Q: What does r2SCAN-D4//PBE0-D3(BJ) give for the gas-phase reaction In(CH2Ph)Cl2 → InCl2 + CH2Ph (remark: not checked against measurements)?
A: The bond dissociation enthalpy at 298 K is 180.9 kJ/mol.

Q: What does PBE0-D3(BJ) give for the gas-phase reaction Rh(MeCp)(cod) → Rh(cod) + MeCp (cod: 1,5-cyclooctadiene) (remark: not checked against measurements)?
A: The bond dissociation enthalpy at 298 K is 374.2 kJ/mol and the ΔS of reaction at T = 298 K and p = 1 bar is 216 J/(mol K).

Task: estimate the ωB97M(2)//PBE0-D3(BJ) result for the gas-phase reaction SiCl3(dmae) → SiCl3 + dmae (dmae: 2-dimethylaminoethoxo) (remark: not checked against measurements).
Answer: bond dissociation enthalpy at 298 K 500.1 kJ/mol

Task: estimate the ωB97M-V//PBE0-D3(BJ) result for the gas-phase reaction La(iPr-fmd)3 → La(iPr-fmd)2 + iPr-fmd (iPr-fmd: N,N'-diisopropylformamidinato) (remark: not checked against measurements).
Answer: bond dissociation enthalpy at 298 K 493.9 kJ/mol, reaction Gibbs free energy at 298 K and 1 bar 425 kJ/mol, reaction Gibbs free energy at 500 K and 1 bar 375 kJ/mol and reaction Gibbs free energy at 700 K and 1 bar 325 kJ/mol

Task: estimate the ωB97M(2)//PBE0-D3(BJ) result for the gas-phase reaction SnH3Me → SnH3 + Me.
Answer: bond dissociation enthalpy at 298 K 293.4 kJ/mol

Task: estimate the CCSD(T)//PBE0-D3(BJ) result for the gas-phase reaction AlMe2(StBu) → AlMe2 + StBu (remark: not checked against measurements).
Answer: bond dissociation enthalpy at 298 K 386.6 kJ/mol

Task: estimate the r2SCAN-D4//PBE0-D3(BJ) result for the gas-phase reaction ZnMe(NSi2H6) → ZnMe + NSi2H6 (NSi2H6: disilylamido) (remark: not checked against measurements).
Answer: bond dissociation enthalpy at 298 K 375.7 kJ/mol

Task: estimate the r2SCAN-D4//PBE0-D3(BJ) result for the gas-phase reaction GeH2(AsH3) → GeH2 + AsH3 (remark: not checked against measurements).
Answer: bond dissociation enthalpy at 298 K 82.2 kJ/mol

Q: What does CCSD(T)//PBE0-D3(BJ) give for the gas-phase reaction Si(OiPr)4 → Si(OiPr)3 + OiPr (remark: not checked against measurements)?
A: The bond dissociation enthalpy at 298 K is 540.3 kJ/mol.

Q: What does r2SCAN-D4//PBE0-D3(BJ) give for the gas-phase reaction InH3(NH3) → InH3 + NH3 (remark: this method missed its lab check)?
A: The bond dissociation enthalpy at 298 K is 76.4 kJ/mol.

Q: What does ωB97M-V//PBE0-D3(BJ) give for the gas-phase reaction TaMeF4 → TaMeF3 + F?
A: The bond dissociation enthalpy at 298 K is 586.0 kJ/mol, the reaction Gibbs free energy at 298 K and 1 bar is 542 kJ/mol, the reaction Gibbs free energy at 500 K and 1 bar is 510 kJ/mol and the reaction Gibbs free energy at 700 K and 1 bar is 479 kJ/mol.

Q: What does ωB97M(2)//PBE0-D3(BJ) give for the gas-phase reaction MgCl(OSiMe3) → MgCl + OSiMe3 (remark: not checked against measurements)?
A: The bond dissociation enthalpy at 298 K is 468.9 kJ/mol.

Task: estimate the r2SCAN-D4//PBE0-D3(BJ) result for the gas-phase reaction AlF2Cl → AlFCl + F (remark: not checked against measurements).
Answer: bond dissociation enthalpy at 298 K 628.2 kJ/mol

Q: What does ωB97M(2)//PBE0-D3(BJ) give for the gas-phase reaction SbH2(NiPr2) → SbH2 + NiPr2 (remark: not checked against measurements)?
A: The bond dissociation enthalpy at 298 K is 203.0 kJ/mol.

Q: What does ωB97M(2)//PBE0-D3(BJ) give for the gas-phase reaction TaCl4(NHMe) → TaCl4 + NHMe (remark: not checked against measurements)?
A: The bond dissociation enthalpy at 298 K is 338.7 kJ/mol.

Q: What does ωB97M-V//PBE0-D3(BJ) give for the gas-phase reaction Re(CO)4 → Re(CO)3 + CO (remark: not checked against measurements)?
A: The bond dissociation enthalpy at 298 K is 196.6 kJ/mol, the reaction Gibbs free energy at 298 K and 1 bar is 149 kJ/mol, the reaction Gibbs free energy at 500 K and 1 bar is 115 kJ/mol and the reaction Gibbs free energy at 700 K and 1 bar is 82 kJ/mol.

Task: estimate the PBE0-D3(BJ) result for the gas-phase reaction AlMe2Cl(NH2Me) → AlMe2Cl + MeNH2 (remark: this method missed its lab check).
Answer: bond dissociation enthalpy at 298 K 128.6 kJ/mol and ΔS of reaction at T = 298 K and p = 1 bar 164 J/(mol K)

Task: estimate the CCSD(T)//PBE0-D3(BJ) result for the gas-phase reaction Ga(CF3)Cl2 → Ga(CF3)Cl + Cl (remark: not checked against measurements).
Answer: bond dissociation enthalpy at 298 K 412.2 kJ/mol

Q: What does CCSD(T)//PBE0-D3(BJ) give for the gas-phase reaction Hf(NMe2)3(SH) → Hf(NMe2)3 + SH (remark: not checked against measurements)?
A: The bond dissociation enthalpy at 298 K is 421.4 kJ/mol.

Q: What does ωB97M-V//PBE0-D3(BJ) give for the gas-phase reaction ZnMe2(NH3) → ZnMe2 + NH3 (remark: not checked against measurements)?
A: The bond dissociation enthalpy at 298 K is 25.7 kJ/mol, the reaction Gibbs free energy at 298 K and 1 bar is -3 kJ/mol, the reaction Gibbs free energy at 500 K and 1 bar is -23 kJ/mol and the reaction Gibbs free energy at 700 K and 1 bar is -43 kJ/mol.

Task: estimate the ωB97M-V//PBE0-D3(BJ) result for the gas-phase reaction Al(CF3)Cl2 → Al(CF3)Cl + Cl (remark: not checked against measurements).
Answer: bond dissociation enthalpy at 298 K 491.0 kJ/mol, reaction Gibbs free energy at 298 K and 1 bar 452 kJ/mol, reaction Gibbs free energy at 500 K and 1 bar 424 kJ/mol and reaction Gibbs free energy at 700 K and 1 bar 397 kJ/mol

Task: estimate the ωB97M-V//PBE0-D3(BJ) result for the gas-phase reaction W(NtBu)2I2 → W(NtBu)2I + I.
Answer: bond dissociation enthalpy at 298 K 294.5 kJ/mol, reaction Gibbs free energy at 298 K and 1 bar 248 kJ/mol, reaction Gibbs free energy at 500 K and 1 bar 216 kJ/mol and reaction Gibbs free energy at 700 K and 1 bar 183 kJ/mol

Q: What does PBE0-D3(BJ) give for the gas-phase reaction BH2(OH) → BH2 + OH (remark: not checked against measurements)?
A: The bond dissociation enthalpy at 298 K is 621.0 kJ/mol and the ΔS of reaction at T = 298 K and p = 1 bar is 147 J/(mol K).

Task: estimate the ωB97M-V//PBE0-D3(BJ) result for the gas-phase reaction S(NMe2) → S + NMe2 (remark: not checked against measurements).
Answer: bond dissociation enthalpy at 298 K 321.0 kJ/mol, reaction Gibbs free energy at 298 K and 1 bar 281 kJ/mol, reaction Gibbs free energy at 500 K and 1 bar 254 kJ/mol and reaction Gibbs free energy at 700 K and 1 bar 226 kJ/mol

Task: estimate the r2SCAN-D4//PBE0-D3(BJ) result for the gas-phase reaction Si(CF3)4 → Si(CF3)3 + CF3.
Answer: bond dissociation enthalpy at 298 K 314.5 kJ/mol

Task: estimate the ωB97M(2)//PBE0-D3(BJ) result for the gas-phase reaction Ge(NMe2)3 → Ge(NMe2)2 + NMe2 (remark: not checked against measurements).
Answer: bond dissociation enthalpy at 298 K 103.8 kJ/mol

Task: estimate the CCSD(T)//PBE0-D3(BJ) result for the gas-phase reaction SiH3(OH) → SiH2(OH) + H.
Answer: bond dissociation enthalpy at 298 K 388.6 kJ/mol

Q: What does r2SCAN-D4//PBE0-D3(BJ) give for the gas-phase reaction Ni(iPrCp)2 → Ni(iPrCp) + iPrCp (remark: not checked against measurements)?
A: The bond dissociation enthalpy at 298 K is 374.1 kJ/mol.

Task: estimate the ωB97M-V//PBE0-D3(BJ) result for the gas-phase reaction SnMe3(CH2Ph) → SnMe3 + CH2Ph.
Answer: bond dissociation enthalpy at 298 K 245.8 kJ/mol, reaction Gibbs free energy at 298 K and 1 bar 193 kJ/mol, reaction Gibbs free energy at 500 K and 1 bar 154 kJ/mol and reaction Gibbs free energy at 700 K and 1 bar 115 kJ/mol

Q: What does ωB97M-V//PBE0-D3(BJ) give for the gas-phase reaction AlMeCl2(OH2) → AlMeCl2 + H2O (remark: this method missed its lab check)?
A: The bond dissociation enthalpy at 298 K is 98.4 kJ/mol, the reaction Gibbs free energy at 298 K and 1 bar is 57 kJ/mol, the reaction Gibbs free energy at 500 K and 1 bar is 30 kJ/mol and the reaction Gibbs free energy at 700 K and 1 bar is 3 kJ/mol.

Task: estimate the ωB97M-V//PBE0-D3(BJ) result for the gas-phase reaction AlMe2(dmae) → AlMe2 + dmae (dmae: 2-dimethylaminoethoxo) (remark: not checked against measurements).
Answer: bond dissociation enthalpy at 298 K 581.2 kJ/mol, reaction Gibbs free energy at 298 K and 1 bar 518 kJ/mol, reaction Gibbs free energy at 500 K and 1 bar 475 kJ/mol and reaction Gibbs free energy at 700 K and 1 bar 434 kJ/mol

Q: What does ωB97M-V//PBE0-D3(BJ) in PySCF give for the gas-phase reaction Ru(CO)4(thf) → Ru(CO)4 + THF (thf: tetrahydrofuran) (remark: this method missed its lab check)?
A: The bond dissociation enthalpy at 298 K is 67.4 kJ/mol.